Simulation summary

Si(111), with one H on each top Si atom, etch step (*Si)SiCl3 + HF(g) → *SiH + SiCl3F(g) (HF breaking the last Si-Si back bond), 1.15 nm² cell by rev-vdW-DF2//r2SCAN+rVV10 (remark: r2SCAN+rVV10 missed its lab check on barriers) => activation barrier (from the adsorbed state) 1.78 eV, transition-state energy (relative to the separated reactants) 1.59 eV, reverse barrier (from the adsorbed products) 2.61 eV
a-SiO2 with F at an areal density of 4.1 × 10¹⁴ cm⁻², etch step (*O)SiF3 + FNO(g) → *ONO + SiF4(g) (FNO breaking the last Si-O back bond; once the site has reacted with 1 HF), at the Si that starts bonded to F at 1.56, F at 1.57, F at 1.57 and O at 1.61 Å, whose 1.61 Å bond breaks, 1.45 nm² cell by HSE06-D3(BJ)//r2SCAN+rVV10 (remark: r2SCAN+rVV10 missed its lab check on barriers; a lower path may exist; one patch of a glass that a learned potential made; one site of one small amorphous model; the surface is metastable, as it has a lower form) => activation barrier (from the adsorbed state) 0.53 eV, transition-state energy (relative to the separated reactants) 0.39 eV, reverse barrier (from the adsorbed products) 0.64 eV